Computed values

CaIn₂SiO₆ (Cc, No. 9), biaxially strained by -3.6% in the (001) plane
functional: PET-OMAD-S (machine-learned potential)
energy relative to the unstrained cell: 17.79 meV/atom
mean in-plane stress, positive in tension: -6.139 GPa

Cd₃ZnS₂Te₂ (R3m, No. 160), (0001) plane strained biaxially by +1%, remaining dimensions unchanged
functional: optB88-vdW
energy relative to the unstrained cell: 2.002 meV/atom
mean in-plane stress, positive in tension: 1.013 GPa

Ge4Si7C (P3m1), +1.5% biaxial strain in the (0001) plane, other dimensions held
functional: r2SCAN
energy relative to the unstrained cell: 6.065 meV/atom
mean in-plane stress, positive in tension: 3.245 GPa

BaPd₂S₄ (P2₁/m, No. 11), biaxially strained by +1.6% in the (001) plane
functional: PET-OMat-S (machine-learned potential)
energy relative to the unstrained cell: 2.687 meV/atom
mean in-plane stress, positive in tension: 1.154 GPa